Computed values

Compound  Symmetry  System  measured  Method  Result
SnO2  Ama2  -  SnO2 (P42/mnm): refractive index 2 (at 589 nm)  DFT-r2SCAN  photon energy at which the absorption coefficient reaches 10 μm⁻¹ 3.495 eV; reflectance R at λ = 589 nm 7.459 %; refractive index at a wavelength of 589 nm 1.752; optical extinction coefficient at a wavelength of 589 nm 0.000; refractive index at a wavelength of 193 nm 1.539
ordered AgCNTe0.75S0.25  Pm  (001) in-plane biaxial strain of +4.5%  -  DFT-r2SCAN  photon energy at which the absorption coefficient reaches 10 μm⁻¹ 3.022 eV; reflectance R at λ = 589 nm 15.47 %; refractive index at a wavelength of 589 nm 2.297; refractive index at a wavelength of 193 nm 1.697; optical extinction coefficient at a wavelength of 193 nm 0.971
Ag6Si2O7  P2/c  uniaxial strain ∥ [010]: +3%, transverse dimensions constant  -  DFT-r2SCAN  photon energy at which the absorption coefficient reaches 10 μm⁻¹ 2.265 eV; reflectance R at λ = 589 nm 18.59 %; refractive index at a wavelength of 589 nm 2.446; optical extinction coefficient at a wavelength of 589 nm 0.378; refractive index at a wavelength of 193 nm 1.866; optical extinction coefficient at a wavelength of 193 nm 0.946
Cd5MgSTe5  Pmm2  -  -  DFT-r2SCAN  photon energy at which the absorption coefficient reaches 10 μm⁻¹ 2.654 eV; reflectance R at λ = 589 nm 23.10 %; refractive index at a wavelength of 589 nm 2.825; optical extinction coefficient at a wavelength of 589 nm 0.254; refractive index at a wavelength of 193 nm 1.841; optical extinction coefficient at a wavelength of 193 nm 2.198